Computed values

[MACE-MPA-0 (machine-learned potential)] beta-ClNZr, neutral native Zr interstitial, 24-atom cell, from the pure elements (remark: doubtful: it includes the strain energy of another functional's geometry): formation energy = 2.94 eV
[PET-OMat-S (machine-learned potential)] Hf2PtNiGe2 (space group P-4m2), neutral Ni-on-Pt antisite, 24-atom cell, from the pure elements: formation energy = 0.81 eV
[MACE-MPA-0 (machine-learned potential)] orthorhombic strontium ruthenium oxide (SrRuO3) (space group Cmcm, #63), neutral Ru vacancy defect, 30-atom cell, from the pure elements: formation energy = 1.81 eV
[PBE+D3(BJ)] HfSnSSe3 (space group P3m1), neutral Se vacancy (site 3 of 3), 24-atom cell, from the pure elements: formation energy = 3.74 eV